According to optB86b-vdW on r²SCAN geometries, substitutional Ag on the Ti site (Ag_Ti) in RuTi (space group Pm-3m) (element-rich limits at μi = μi(pure element) or where a vacancy formation energy reaches zero, other compounds neglected) (remark: not checked against measurements; may not be converged with the cell's size) has a dissolution energy of Ag from bulk Ag (Ru-rich) of 0.90 eV and a dissolution energy of Ag from bulk Ag (Ti-rich) of 2.42 eV. At the r²SCAN molecular dynamics level, one impact of a neutral 50 eV Ar atom on amorphous SiO2 with free OH at a surface density of 1.4 groups/nm² (incident 30° off normal, on a line 1.65 Å from O 0.6 Å below the top and 1.90 Å from Si 1.2 Å below the top, slab at 0 K, depth measured down from the highest host atom, negative above it) (remark: one trajectory, not a mean; a learned potential made the glass) shows a rise in potential energy 348.5 fs into the simulation of 15.02 eV and a rise in potential energy 389 fs into the simulation of 15.03 eV. At the HSE06 level, an As–Mg defect pair (As_Si–Mg_Si) in 4H-SiC (lowest-energy configuration for each charge state) (remark: its two charges lie on unlike sites or axes; not checked against measurements) shows a defect level E(+1/0) − Ev, hydrostatic strain with ΔV/V₀ = -1.5% of 0.415 eV, a defect level E(+1/0) − Ev, hydrostatic strain with ΔV/V₀ = +1.5% of 0.416 eV, a defect level E(+1/0) − Ev, (001) biaxial strain of -2% of 0.415 eV, a defect level E(+1/0) − Ev, (001) biaxial strain of +2% of 0.261 eV, a (+1/0) charge transition level above the VBM at -1% strain under uniaxial stress along [100], most favorable defect orientation of 0.339 eV and a (+1/0) charge transition level above the VBM at +1% strain under uniaxial stress along [100], most favorable defect orientation of 0.342 eV. According to HSE06, substitutional Mn on the Si site (Mn_Si) in ZrSiO4 (space group I4_1/amd) has a distance between Mn and its nearest neighbor O in the -1 charge state of 1.81 Å, a distance of the Mn atom from the lattice site, charge -1 of 0.00 Å, a distance between Mn and its nearest neighbor O in the -2 charge state of 1.91 Å and a distance of the Mn atom from the lattice site, charge -2 of 0.00 Å. At the optB88-vdW//rev-vdW-DF2 level, RuOF4 adsorbed on the Ru(0001) surface precovered with 11.8 × 10^14 F atoms/cm² (A = 1.02 nm²) (remark: the same calculation in rev-vdW-DF2 missed its lab check on clean surfaces) shows an adsorbate binding energy (negative = attractive) of -0.37 eV. At the HSE06 on r²SCAN geometries level, a Ga atom (neighbours O at 1.83, 1.84, 1.92 and 2.01 Å; H at 1.79 Å; nearest metal Ga at 2.99 Å; 1.79 Å from the defect) at an O vacancy with one H 2.1 Å away (charge -1; as H on metal; the missing O was bonded to 1 In and 3 Zn; the metals nearest to the vacant site are Zn at 1.6 Å, Zn at 1.9 Å, In at 2.0 Å, Zn at 2.7 Å and Zn at 3.3 Å) in amorphous multicomponent oxide with In, Ga and Zn cations in a mole ratio of 3:1:1 (remark: such values missed their lab check; a learned potential made the glass; it may ionize in a larger cell; metals trap two of the electrons, and in HSE06 such forms are almost never as stable as charge +1) shows a ⁷¹Ga C_Q of -26.8 MHz and an asymmetry parameter of the nuclear quadrupole interaction of 0.11. At the HSE06 level, Tc replacing Ga in GaInO4Zn (space group P2/m) (Ga and Zn ordered in rows, charge 0, spin 2, about Cs symmetry, nucleus: O with 2 Zn at 1.94 to 1.95 Å, 1 Ga at 2.02 Å and 1 Tc at 2.20 Å, 2.2 Å from the atom with the most spin) shows an oxygen-17 hyperfine interaction tensor eigenvalue closest to zero of -17.6 MHz, an intermediate-magnitude principal value of the ¹⁷O hyperfine tensor of -21.3 MHz, a largest-magnitude principal value of the ¹⁷O hyperfine tensor of -27.1 MHz and a core-polarisation term of the isotropic ¹⁷O HFCC of 3.83 MHz. At the LAK ΔSCF on r²SCAN geometries level, the nearest metal to an H on metal at an O vacancy holding two H (charge 0) in amorphous In-Ga-Zn oxide (In:Ga:Zn = 2:1:1) (remark: not checked against measurements; a learned potential made the glass; some sites include a lasting rearrangement of the glass) shows a mean shift in In 3d core-electron binding energy (ΔCEBE) across 8 sites where the atom is indium, measured from that element's average in the defect-free film of 0.21 eV and an In 3d XPS binding-energy shift from the element's average in the defect-free film (lowest of 8 sites occupied by In) of -0.14 eV. At the r²SCAN+rVV10 level, monoclinic (P21/c) ZrO2 with La on 12.5% of the cation sites and compensating vacancies on 3.12% of the O sites (clamped to the polar phase's (001) plane at 0% biaxial strain, in its own lowest orientation, one quasi-random Zr28La4O62 cell) (remark: not checked against measurements; the polar phase is strongly distorted) shows a film energy relative to the polar orthorhombic phase (Pca2_1) film of 11.8 meV per formula unit. According to r²SCAN+rVV10, the band of the antisymmetric N-H stretch of weakly hydrogen-bonded NH2 bonded to Si (3 modes per cell) at the reacting site before the step N-H* + Si(nPr)(OMe)3 → N-Si(nPr)(OMe)2* + MeOH on β-Si3N4(0001) with 6.0 NH2 and 6.0 NH per nm² (1.5 nm² cell) (remark: not checked against measurements) has an infrared intensity I⊥ (per cell, field perpendicular to the surface plane) of 11 km/mol. At the LAK on r²SCAN geometries level, an O atom (bonded to 3 In and 1 Ga; 3.84 Å from the defect) at interstitial H (charge -1; as a hydroxyl; nearest metals In at 2.4 Å, In at 2.6 Å, In at 2.8 Å, In at 2.8 Å and In at 3.5 Å) in non-crystalline In-Ga oxide of metal composition In:Ga = 3:1 (remark: such values missed their lab check; a learned potential made the glass; it may ionize in a larger cell; metals trap two of the electrons, and in HSE06 such forms are almost never as stable as charge +1; includes a lasting rearrangement of the glass) shows a ¹⁷O quadrupole coupling constant (C_Q) of 2.01 MHz. According to r²SCAN+rVV10, a gain peak (mostly the O-H stretch of hydrogen-bonded OH bonded to two Zr; the lower in wavenumber of 2 such) in the infrared difference spectrum (after less before, reacting groups only, field normal to the surface, 20 cm-1 line width) of the step O-H* + MoO2Cl2 → O-MoO2Cl* + HCl on ZrO2(001) (monoclinic, hydroxylated, 7.5 bridging OH/nm²) (simulation cell of 1.1 nm²) (remark: such values missed their lab check in r2SCAN+rVV10; the product may have lower forms) has a harmonic vibrational frequency of 3196 cm⁻¹. At the ωB97X-D3(BJ) level, gaseous V(SMe)4⁻ (triplet, anion of: tetrakis(methanethiolato)vanadium) shows a r(V-S) (center to ligand) of 2.301 Å, a smallest S–V–S bond angle of 107 degrees and a largest angle subtended at V by two S atoms of 113 degrees. At the r²SCAN ΔSCF on r²SCAN+rVV10 geometries level, a surface In atom (bonded to 3 As, and to O of the adsorbate; 0.5 Å below the adsorbate-free surface's top heavy atom) beside intact adsorbed O2 on bare In0.5Ga0.5As (110) substrate (coverage = 0.69/nm2) (remark: its lab check passed, but had no case like this; the alloy is an ordered stand-in; a bond of the surface opens) shows an In 3d5/2 chemical shift referenced to the substrate's own In 3d5/2 line of 0.25 eV, an initial-state contribution to the In 3d5/2 core-level shift relative to the substrate peak of 0.00 eV and a final-state (screening) contribution to the In 3d5/2 binding energy shift from the substrate line of 0.25 eV. At the r²SCAN+rVV10//rev-vdW-DF2 level, the surface reaction SiH4_ad → SiH3_ad + H_ad on Si-terminated NbSi2(10-12) in the presence of 16.3 coadsorbed F per nm² (A = 1.53 nm²) (remark: the same calculation in rev-vdW-DF2 missed its lab check on clean surfaces' barriers; the layer has a lower arrangement that the search missed; the surface itself rearranges; the layer rearranges into a higher form than its reference, and a lower one may exist; may include a further rebuilding of the surface) shows a saddle-point energy with respect to the gaseous reactant of 1.34 eV. According to HSE06, Fe on Ga's site next to Zn on Ga's site in beta-Ga2O3 (space group C2/m) (charge +2, spin 3, on the Ga site with 4 O at a mean 1.84 Å and the Ga site with 6 O at a mean 2.00 Å, about C1 symmetry, nucleus: Fe with 6 O at 1.78 to 2.16 Å, part of the defect and with the most spin) (remark: transition-metal guests' couplings missed their lab check; the ground state is unsure; the orbital term is left out, and may be large) has a principal value of A(⁵⁷Fe) closest to zero of -6.31 MHz, a principal value of A(⁵⁷Fe) with the middle absolute value of -11.9 MHz, a principal ⁵⁷Fe hyperfine coupling constant of largest magnitude of -14.8 MHz and a ⁵⁷Fe Fermi contact hyperfine term due to core spin polarization of -20.8 MHz. According to HSE06 ΔSCF on r²SCAN+rVV10 geometries, an N atom (in a molecule with no bond to the surface; bonded to H and 2 Si) of intact adsorbed SiMe3(NHSiMe3) on bare MgO (100) substrate (coverage = 0.71/nm2) (remark: not checked against measurements) has a ΔBE(N 1s) relative to N bonded to H and 2 Si in gas-phase SiMe3(NHSiMe3) of -0.42 eV. According to HSE06, Si on S's site in free-standing monolayer 1T-ZrS2 (remark: depends on the cell's size; a lower bound, as the guest's own compounds aren't counted; not checked against measurements) has a neutral-state formation energy, Zr-rich, relative to Si in the cubic diamond structure (Fd-3m) of 2.12 eV and a neutral-state formation energy, S-rich, relative to Si in the cubic diamond structure (Fd-3m) of 4.77 eV. At the optB86b-vdW level, a parallel bilayer of WSi2N4 sliding from AbBcBbA BcCaCcB to AbBcBbA CaAbAaC stacking (at +4% biaxial strain, sites lettered from the bottom, anions in capitals) (remark: the same calculation in r2SCAN+rVV10 missed its lab check) shows a domain wall width w_shear (FK model) of 6.20 nm. At the optB88-vdW//rev-vdW-DF2 level, Si2Cl6 adsorbed on Co/Si-terminated CoSi(100) precovered with 1.9 ethylcyclopentadienyl groups per square nanometre (A = 1.56 nm²) (remark: the same calculation in rev-vdW-DF2 missed its lab check on clean surfaces; an adsorbed state may be short-lived; the clean surface's cell may differ in width) shows a coverage-induced change in adsorption energy from the clean surface (positive if weaker) of 0.10 eV. According to r²SCAN, W_Al substitutional defect at the coincidence-site interface of RuAl(110) and Ta-terminated WC-structured TaN(0001) (1 solute per 1.51 nm², 6:10 surface unit cell match, twist angle 24.7°, TaN strain 1.6% and -0.5%) (remark: this method missed its lab check; an idealized interface, with no sites tried inside the TaN; its electronic state is unsure; the host has moments that may be an artifact; the conductor would break within itself first) has a Rice-Wang strengthening energy per solute atom (positive = strengthening, negative = embrittling), solute remaining on the RuAl surface of -0.26 eV and a solute effect on work of separation, ΔW_sep per unit area, solute on the RuAl cleavage surface of -0.03 J m⁻². According to PBEsol, substitutional Cr on the Hf site (Cr_Hf) in baddeleyite-type HfO2 (charge state -1, 3 unpaired electrons) has a 7th shortest Cr–O interatomic distance of 2.70 Å and a bond-stretching force constant k between Cr and its 7th closest O atom of -1.2 eV/Å². At the ωB97M-V/C-PCM//B3LYP-D4 with no outer waters and a literature proton hydration energy level, the aqueous equilibrium [Sc(C4H4O6)(H2O)4]⁺ ⇌ [Sc(C4H3O6)(H2O)4] + H⁺ (ligand, in any protonation state: L-tartrate) (remark: the same calculation in ωB97M-V/SMD missed its lab check) shows an acidity constant pK_a at 25 °C of 0.6. At the LDA level, polar orthorhombic (Pca21) Hf0.5Zr0.5O2 with Y on 3.12% of the cation sites and F on 1.56% of the anion sites (stress-free, one quasi-random Zr16Hf15YO63F cell, single domain, axis 1 the long one and 3 along the polarization as counted from fluorite) (remark: not checked against measurements) shows an e33 of -1.58 C/m², an e31 of -1.19 C/m², an e32 of -1.50 C/m², an e15 of -0.17 C/m² and an e24 of 0.73 C/m². According to r²SCAN+rVV10, one H2O molecule in As2Se3 in non-crystalline form (bottleneck of one cell, d(center–nearest atom) = 2.18 Å in the unperturbed host, guest–host d_min = 2.22 Å for H···Se) (remark: not checked against measurements; a learned potential made the glass; a lower path may be missing) has a percolation barrier for permeation through the glass, measured from the free gas of 0.25 eV, a migration barrier from the lowest-energy site to the highest saddle point on the most favorable path through the glass of 0.85 eV and a zero-point energy correction to the permeation barrier of 0.08 eV. At the HISS level, N on O's site next to interstitial H in bixbyite In2O3 (space group Ia-3) (net spin 0 μB at charge +2 and 1 μB at charge +1, in a metastable form at charge +2) (remark: one charge is never the lowest (negative U); a lower electronic state was found; one vibration describes it poorly; such values missed their lab check) shows an electron–phonon coupling strength (Huang–Rhys factor) in charge state +2, from the geometry of charge state +1 of 37, an effective vibrational quantum ħΩ at charge +2 along the generalized coordinate Q between charge states +2 and +1 of 64 meV and an effective vibrational quantum ħΩ at charge +1 along the generalized coordinate Q between charge states +2 and +1 of 39 meV. According to LAK on r²SCAN geometries, an O atom (bonded to 1 Ga and 4 Zn; 2.72 Å from the defect) at an O vacancy holding one H (charge +1; as H on metal; the missing O was bonded to 1 In, 1 Ga and 2 Zn; nearest metals Zn at 1.8 Å, Zn at 1.9 Å, In at 2.2 Å, Ga at 2.3 Å and Zn at 3.4 Å) in amorphous In-Ga-Zn oxide (In:Ga:Zn = 2:1:3) (remark: such values missed their lab check; a learned potential made the glass; the sign means little, as η is near 1) has a ¹⁷O quadrupole coupling constant (C_Q) of 1.14 MHz. At the DD-r²SCAN level, Li on Ga's site next to Zn on Ga's site in wurtzite GaN (space group P63mc) (in its lowest form at each charge) (remark: not checked against measurements) shows a charge-state -1 relaxation volume, Fermi level pinned to the valence band edge of 4.9 Å3, a relaxation volume for q = -1, EF at the CBM of -1.1 Å3, a rate of change of the formation energy with equibiaxial tensile strain in (001), charge -1, Fermi level at the top of the valence band of -96 meV/%, a strain sensitivity of the defect formation energy under [100] uniaxial tensile stress, signed minimum over orientations (q = -1, Fermi level at VBM) of -52 meV/% and a maximum strain derivative of the defect formation energy over orientations, uniaxial tension along [100], charge state -1, Fermi level at the VBM of -22 meV/%. According to r²SCAN, interstitial O near the interfaces of ZrO2 over SiO2 on Si(001) (SiO2 on the top face of Si(001), in the amorphous SiO2 0.9 Å from interface 1, 2-fold Si-coordinated at charge +1, 2-fold at charge -2) (remark: one site in one model; shallow levels aren't counted; the defect moves or rebonds away from this site; its depth differs with its charge) has a stable charge q for EV ≤ EF ≤ EC of Si of -2 e. According to rev-vdW-DF2, the reaction Al(N(CH3)2)Cl2* → Al(N(CH3)2)Cl* + Cl* on Al/Cu-terminated θ-CuAl2(101) has an Al-Cl bond length in the transition state (breaking bond) of 3.03 Å, a ν_imag of the transition state (magnitude, slab frozen) of 81 cm⁻¹, a net Bader charge of the adsorbate at the transition state of -0.90 e and a ZPE correction to Ea,fwd of -0.01 eV. According to optB88-vdW//rev-vdW-DF2, the CH2OH adsorbate on Ir(111) precovered with acetylacetonate (acac) at an areal density of 1.9 nm⁻² (1.61 nm² cell, acac: acetylacetonate) (remark: the same calculation in rev-vdW-DF2 missed its lab check on clean surfaces) has a formation energy referenced to gas-phase CH4, H2O and H2 of 0.67 eV. According to PBEsol, an Au interstitial defect (Au_i) in zincblende GaAs (space group F-43m) (defect charge of +1) has an Au–As distance to the 3 nearest As neighbors of 2.55 Å and an Au–Ga distance to the 3 nearest Ga neighbors of 2.55 Å.